{"formula": "Hf₆In₂S(111) surface", "sg": "Fm-3m", "case": "d_slab = 5.3 Å", "xc": "DFT (PBEsol)", "computed band gap [eV]": 0.0}
{"formula": "Cs2AuH5", "sg": "I4mm", "xc": "SevenNet-l3i5 (machine-learned potential)", "lowest optical phonon at the zone centre (negative if imaginary) [cm⁻¹]": 44.18}
{"formula": "Ta₂W₂Mo₃P₇", "sg": "P3m1", "case": "neutral W-on-Mo antisite defect (WMo) (site 2 of 3), 56 atoms per supercell", "xc": "GAM", "remark": "doubtful", "density of states within about 0.4 eV of the Fermi level [states/eV per atom]": 0.377}
{"formula": "wurtz-stannite MgCu₂SiSe₄", "xc": "hybrid DFT (HSE06)", "computed widest gap near the Fermi level [eV]": 2.112, "computed gap between filled and empty levels [eV]": 2.112}
{"formula": "LuSBr", "sg": "Pmmn", "case": "P on the S site (PS), substitution level 1/8", "xc": "r2SCAN+D3(BJ)-ATM", "net spin moment of the cell [μB]": 1, "largest spin moment on one atom [μB]": 0.538}
{"formula": "L21 MnCo₂Al(110) surface", "case": "d_slab = 4.0 Å", "xc": "BEEF-vdW", "work function [eV]": 4.8}
{"formula": "SrMgAuAg", "sg": "R3m", "xc": "DFT (PBEsol)", "density of states within about 0.2 eV of the Fermi level [states/eV per atom]": 0.450, "mean Fermi velocity [10⁵ m/s]": 7.401, "shear modulus (Hill average) [GPa]": 21.88, "Young's modulus (Hill average) [GPa]": 56.23, "elastic constant C11 [GPa]": 93.14, "elastic constant C12 [GPa]": 41.29}
{"formula": "In4P2AsSb", "sg": "Pm", "case": "neutral P vacancy (site 4 of 4), 32-atom cell", "xc": "AM05", "computed gap between filled and empty levels [eV]": 0.000}
{"formula": "CdHg₄Se₂Te₃(11-20) surface", "sg": "R3m", "case": "d_slab = 4.5 Å", "xc": "DFT (PBEsol)", "ionization energy [eV]": 5.2}
{"formula": "HfPt₃Se₅Te₃", "sg": "P3m1", "case": "Sb on the Se site (SbSe) (site 4 of 5), substitution level 1/15", "xc": "rVV10", "density of states within about 0.4 eV of the Fermi level [states/eV per atom]": 0.348}
{"formula": "Mn₂CrGeS₆", "sg": "R3", "case": "neutral interstitial Cu (Cuᵢ), 30 atoms per supercell", "xc": "DFT (r2SCAN)", "density of states within about 0.4 eV of the Fermi level [states/eV per atom]": 0.315, "spin polarisation near the Fermi level [%]": 51.17, "net spin moment of the cell [μB]": 31.97, "largest spin moment on one atom [μB]": 4.135}
{"formula": "MnAu₂Sn₆(001) surface", "sg": "Immm", "case": "d_slab = 7.1 Å", "xc": "optB88-vdW", "density of states within about 0.2 eV of the Fermi level [states/eV per atom]": 0.687, "spin polarisation near the Fermi level [%]": -27.15, "largest spin moment on one atom [μB]": 2.678}
{"formula": "MgTaRh₂(100) surface", "sg": "I4/mmm", "case": "d_slab = 8.4 Å", "xc": "hybrid DFT (HSE06)", "work function [eV]": 4.4}
{"formula": "TaNb2Al9", "sg": "C2/m", "case": "(100) surface, 8.5 Å film", "xc": "MACE-MPA-0 (machine-learned potential)", "surface energy [J/m2]": 2.1}
{"formula": "MoPd₃(11-20) surface", "sg": "R-3m", "case": "d_slab = 8.2 Å", "xc": "MS-B86bl", "density of states within about 0.2 eV of the Fermi level [states/eV per atom]": 0.985}
{"formula": "Ti₂S₂SeTe", "sg": "Pm", "xc": "r2SCAN+D3(BJ)", "density of states within about 0.4 eV of the Fermi level [states/eV per atom]": 0.581}